Simulation summary

dehydrated amorphous SiO2 with 1.4 free OH groups per nm² and strained, exposed Si atoms, reaction SiHCl3 → SiCl3* + H*, lateral cell area 1.45 nm², under 10 Pa of gas by transition-state theory on r²SCAN+rVV10 (remark: this method missed its lab check on sticking probabilities; one patch of a glass that a learned potential made; the slab has a lower form) => Arrhenius activation energy of the reaction from the adsorbed state (250 °C) 0.66 eV, log10 of the prefactor of the reaction from the adsorbed state in s⁻¹ (250 °C) 11.6, log10 of the rate constant of the reaction from the adsorbed state in s⁻¹ (250 °C) 5.3, log10 of the reverse rate constant in s⁻¹ (250 °C) -3.6, log10 of the forward rate per site in s⁻¹, ignoring the reverse reaction (250 °C) -2.0
amorphous Si3N4 with 4.3 NH2 and 4.3 NH per nm², reaction [CH3O3S]* + HfCl4 → Cl* + [CH3O3S]HfCl3 at a full inhibitor layer of methanesulfonic acid (bound by MeSO3H + NH2* → CH3SO3* + NH3; 3.4 per nm²), 1.16 nm² cell, gas at 10 Pa by transition-state theory on rev-vdW-DF2//r²SCAN+rVV10 (remark: not checked against measurements; from a constrained structure, not a true saddle; its edge-sharing tetrahedra may be unusually reactive; one patch of a glass that a learned potential made; the slab has a lower form; with estimated vibrations) => Arrhenius activation energy of the reaction from the adsorbed state (250 °C) 1.93 eV, log10 of the rate constant of the reaction from the adsorbed state in s⁻¹ (250 °C) -5.5, log10 of the reverse rate constant in s⁻¹ (250 °C) 1.5, log10 of the reaction probability per collision (250 °C) -12.4